{"compound": "MgCu₂", "space_group": "P6₃/mmc", "system": "(10-10) slab, 4.3 Å thick layer", "method": "r²SCAN", "mean nearest-neighbour distance [angstrom]": 2.542, "z_max − z_min of the slab's atomic positions [angstrom]": 2.824, "minimum nearest-neighbour distance [angstrom]": 2.374}
{"compound": "Mn₂NiO₈", "space_group": "P-3", "system": "isolated sheet, 2 ML", "method": "r²SCAN+rVV10", "mean nearest-neighbour distance [angstrom]": 1.627, "out-of-plane distance between the outermost atoms [angstrom]": 13.31, "mean interlayer spacing ⟨d⟩ [angstrom]": 6.795}
{"compound": "Fr₂NbBr₆", "space_group": "Fm-3m", "system": "(111) slab, 12.4 Å thick layer", "method": "r²SCAN", "mean nearest-neighbour distance [angstrom]": 2.864, "z_max − z_min of the slab's atomic positions [angstrom]": 9.348, "minimum nearest-neighbour distance [angstrom]": 2.577}
{"compound": "MgYRh₄Sb₂", "space_group": "R-3m", "system": "(11-20) slab, 6.7 Å thick layer", "method": "r²SCAN", "mean nearest-neighbour distance [angstrom]": 2.654, "z_max − z_min of the slab's atomic positions [angstrom]": 4.786, "minimum nearest-neighbour distance [angstrom]": 2.565}
{"compound": "HfNb₆Mo₂", "system": "(001) slab, thickness ≈ 9 Å, indices referred to the ordered cell, Ta substituted for the outermost Nb", "method": "GGA-PBEsol", "mean nearest-neighbour distance [angstrom]": 2.684, "out-of-plane distance between the outermost atoms [angstrom]": 7.769, "nearest-neighbour separation between a substitutional atom and the host film [angstrom]": 2.551}
{"compound": "Ge5Si3C2", "space_group": "Imm2", "system": "(100) surface, 3.6 Å film", "method": "r²SCAN", "mean nearest-neighbour distance [angstrom]": 2.081, "z_max − z_min of the slab's atomic positions [angstrom]": 4.313, "minimum nearest-neighbour distance [angstrom]": 1.871}
{"compound": "NaLuSe₂", "space_group": "R-3m", "system": "(11-20) slab, 4.0 Å thick layer", "method": "HSE", "mean nearest-neighbour distance [angstrom]": 2.711, "z_max − z_min of the slab's atomic positions [angstrom]": 2.400, "minimum nearest-neighbour distance [angstrom]": 2.653}
{"compound": "ScGaAl", "system": "(001) slab, thickness ≈ 8 Å, indices referred to the ordered cell, In substituted for the outermost Ga", "method": "GGA-PBEsol", "mean nearest-neighbour distance [angstrom]": 2.683, "out-of-plane distance between the outermost atoms [angstrom]": 7.154, "nearest-neighbour separation between a substitutional atom and the host film [angstrom]": 2.749}
{"compound": "CaZnO₂", "space_group": "P3₁21", "system": "(10-10) slab, 11.0 Å thick layer", "method": "HSE", "mean nearest-neighbour distance [angstrom]": 1.978, "z_max − z_min of the slab's atomic positions [angstrom]": 9.771, "minimum nearest-neighbour distance [angstrom]": 1.815}
{"compound": "ScMo5", "space_group": "Cmmm", "system": "(010) surface, 9.6 Å film", "method": "r²SCAN", "mean nearest-neighbour distance [angstrom]": 2.650, "z_max − z_min of the slab's atomic positions [angstrom]": 7.698, "minimum nearest-neighbour distance [angstrom]": 2.637}
{"compound": "fluorite-type mercuric fluoride", "system": "(110) slab, 9.8 Å thick layer", "method": "HSE", "mean nearest-neighbour distance [angstrom]": 2.368, "z_max − z_min of the slab's atomic positions [angstrom]": 7.908, "minimum nearest-neighbour distance [angstrom]": 2.349}
{"compound": "Sc₅Ru₄Au", "space_group": "P4/mmm", "system": "(110) slab, 4.5 Å thick layer", "method": "r²SCAN", "mean nearest-neighbour distance [angstrom]": 2.598, "z_max − z_min of the slab's atomic positions [angstrom]": 3.408, "minimum nearest-neighbour distance [angstrom]": 2.500}
{"compound": "AgAl3", "space_group": "P4/nmm", "system": "(101) surface, 11.3 Å film", "method": "r²SCAN", "mean nearest-neighbour distance [angstrom]": 2.767, "z_max − z_min of the slab's atomic positions [angstrom]": 10.66, "minimum nearest-neighbour distance [angstrom]": 2.726}
{"compound": "La₃Pd₂CuAl₃", "space_group": "P-62m", "system": "(10-10) slab, 6.3 Å thick layer", "method": "r²SCAN", "mean nearest-neighbour distance [angstrom]": 2.746, "z_max − z_min of the slab's atomic positions [angstrom]": 5.024, "minimum nearest-neighbour distance [angstrom]": 2.631}
{"compound": "RbCo₃O₆", "system": "(010) slab, thickness ≈ 13 Å, indices referred to the ordered cell, Rh substituted for the outermost Co", "method": "GGA-PBEsol", "mean nearest-neighbour distance [angstrom]": 1.954, "out-of-plane distance between the outermost atoms [angstrom]": 11.25, "nearest-neighbour separation between a substitutional atom and the host film [angstrom]": 1.893}
{"compound": "LiAg3Cl4", "space_group": "I-42m", "system": "(100) surface, 8.7 Å film", "method": "HSE", "mean nearest-neighbour distance [angstrom]": 2.371, "z_max − z_min of the slab's atomic positions [angstrom]": 8.956, "minimum nearest-neighbour distance [angstrom]": 2.262}